First-principles data

r2SCAN predicts that monoclinic MnPt5 (space group C2/m) has a volume of 15 Å³ per atom.
r2SCAN gives hexagonal Pt2Sn3 (space group P63/mmc) a density of 11.48 g/cm³, an energy above competing phases of -6 meV/atom, a cohesive energy of 4.74 eV/atom and a states at Fermi level of 0.30 per eV per atom.